First-principles data

compound  symmetry  system  theory  remark  result
Bi-doped, O-deficient tetragonal HfO₂ (P42/nmc) with Bi on 12.5% of cation sites and compensating vacancies on 3.12% of O sites  -  0 GPa, Hf₂₈Bi₄O₆₂ quasirandom supercell, single configuration  r2SCAN+rVV10  the tetragonal cell is distorted, and is tetragonal only on average  mean Bader charge of Bi 1.98 e; mean Bader charge of Hf 2.73 e; mean Bader charge of O -1.36 e
cubic nickel disilicide (NiSi₂)  Fm3̄m  slip along [100] on the (001) plane, glide-plane interlayer distance 1.39 Å, biaxially compressed by 2% parallel to the slip plane  DFT (r2SCAN)  -  slip vector length 5.278 Å
cyclo-C(CH₂CH₃)CH₂CH₂CHCHCH adsorbed on Mo(111)  -  -  r2SCAN+rVV10//rev-vdW-DF2  the same calculation in rev-vdW-DF2 missed its lab check  adsorption energy (negative if bound) -2.91 eV; formation energy (against CH4(g) and H2(g)) 5.73 eV
Ru-for-W substitution in a freestanding 2H-phase WS₂ monolayer  -  -  hybrid DFT (HSE06)  -  most stable charge with Fermi level in mid gap 0.00 e; highest stable charge 1 e; lowest stable charge -1 e
5-layer stack of MoS2 in AbA BcB CaC AbA BaB stacking  -  stacking written from the bottom layer up, anion sites capitalized  r2SCAN+rVV10  not checked against measurements  conduction band minimum relative to the vacuum above (at K) -4.551 eV; share of the conduction band minimum on layer 1 from the bottom 100 %; share of the conduction band minimum on layer 2 from the bottom 0.00 %; share of the conduction band minimum on layer 3 from the bottom 0.00 %; share of the conduction band minimum on layer 4 from the bottom 0.00 %; share of the conduction band minimum on layer 5 from the bottom 0.00 %
clean W(110)  -  bis(cyclopentadienyl)dimethylhafnium adsorbed on a full inhibitor layer of butanethiol (bound by BuSH → C4H9* + S* + ½ H2; 2.7 per nm²), less one molecule per cell,, surface cell area 1.48 nm², p = 10 Pa  transition-state theory on r2SCAN+rVV10  not checked against measurements; with estimated vibrations  log10 of the equilibrium fractional coverage by the intact molecule, ignoring reactions (250 °C) -3.3
cubic carbon (C)  Fd3̄m  Pd(C) center  DFT (r2SCAN)  the spin is unsure  unpaired electrons (charge +2) 0.0; unpaired electrons (charge +1) 1; unpaired electrons (charge -2) 2; local moment on the Pd atom (charge +1, in its PAW sphere) 0.33 μB; local moment on the Pd atom (charge -2, in its PAW sphere) 0.69 μB
amorphous mixed oxide of indium, gallium and zinc in the atomic proportions 1:1:2  -  Ga atom (bonded to 6 O; 3.71 Å from the defect) at an O vacancy (charge 0; the missing O was bonded to 1 In, 1 Ga and 2 Zn; nearest metals Zn at 1.6 Å, Zn at 1.7 Å, In at 2.1 Å, Ga at 2.9 Å and Ga at 3.7 Å)  HSE06 on r2SCAN geometries  such values missed their lab check; a learned potential made the glass; includes a lasting rearrangement of the glass; the sign means little, as η is near 1  quadrupole coupling C_Q of ⁷¹Ga -14.1 MHz
isolated Co⁰–Ge⁰ atom pair  -  pair potential normalized to the Coulomb repulsion of the bare nuclei, lowest electronic state obtained  scalar-relativistic r2SCAN  not checked against measurements  screening function (0.25 Å apart) 0.181; screening function (0.3 Å apart) 0.142; screening function (0.35 Å apart) 0.113; screening function (0.4 Å apart) 0.0867; screening function (0.45 Å apart) 0.0675; screening function (0.5 Å apart) 0.0536
a-InGaZnO₄ (cooling rate 270 K/ps)  -  O atom (bonded to 2 In and 1 Ga; 2.20 Å from the defect) at interstitial H (charge +1; as a hydroxyl; nearest metals Ga at 2.6 Å, Zn at 2.7 Å, In at 2.7 Å, In at 3.0 Å and In at 3.0 Å)  LAK on r2SCAN geometries  such values missed their lab check; a learned potential made the glass; includes a lasting rearrangement of the glass  quadrupole coupling C_Q of ¹⁷O 4.31 MHz
gas-phase reaction AlH(CH3)Cl → Al(CH2)Cl + H2  -  -  PBE0-D3(BJ)  the same calculation in ωB97M-V missed its lab check on main-group barriers; the saddle lies below the separated products  activation enthalpy at 298 K (one step) 301.7 kJ/mol; activation entropy at 298 K and 1 bar (one step) -12 J/(mol K)
clean C54-TiSi₂(001)  -  reaction MoO2Cl2 → MoOCl2* + O* at a full inhibitor layer of pyridine (bound by pyridine → C5H4N* + H*; 3.8 per nm²), 1.57 nm² surface unit cell  rev-vdW-DF2//r2SCAN+rVV10  not checked against measurements; the slab has a lower form  reaction energy (from the separated reactants to the adsorbed products) -1.88 eV
TiN(111), with a full layer of NH in the places of the next N  -  reaction N-H* + RuO4 → N-RuO3(OH)*, 0.93 nm² cell, gas at 10 Pa  transition-state theory on rev-vdW-DF2//r2SCAN+rVV10  this method missed its lab check on sticking probabilities; a structure isn't fully relaxed; includes a rearrangement of the surface; other bonds change too; the product can fall back, so it assumes a further step that takes 1 s  log10 of the net rate per site in s⁻¹, ignoring competing reactions (150 °C) 0.8; log10 of the net rate per site in s⁻¹, ignoring competing reactions (250 °C) 0.5; log10 of the net rate per site in s⁻¹, ignoring competing reactions (350 °C) 0.3; log10 of the net rate per site in s⁻¹, ignoring competing reactions (450 °C) 0.2
wurtzite zinc monoxide  P6₃mc  Na(Zn)-F(O), charge 0, atom: O with 3 Zn at 1.91 to 1.92 Å and 1 Na at 2.16 Å, 2.2 Å from the defect  r2SCAN ΔSCF  such values missed their lab check  core-level O 1s binding-energy shift (relative to the perfect crystal) -0.72 eV; initial-state part of the O 1s shift (relative to the perfect crystal) -0.87 eV; final-state (screening) part of the O 1s shift (relative to the perfect crystal) 0.15 eV
substrate-free ultrathin film of anatase-type TiO₂ (parent space group I41/amd, (112) orientation, 6 cation layers)  -  1 × (O → 2 F) per face per cell, cell area 29 Å²  r2SCAN+rVV10  not checked against measurements  surface energy (mean of both faces, relative to the crystal and free HF and H2O at 0 K) 0.24 J/m2; energy change from the bare film (per O replaced by 2 F, taking up HF and giving off H2O, negative if favorable) -1.719 eV; magnitude of the difference between its faces' vacuum levels 0.01 eV; change in ionisation energy from the bare film (from the bulk band edge, mean of both faces) 0.61 eV
gaseous Hf(OEt)3  -  name: triethoxohafnium  ωB97M-V//ωB97X-D3(BJ)  not checked against measurements  vertical ionization energy 6.10 eV; adiabatic ionization energy 5.79 eV; vertical electron affinity 0.27 eV; adiabatic electron affinity 0.33 eV; anion vertical detachment energy 0.38 eV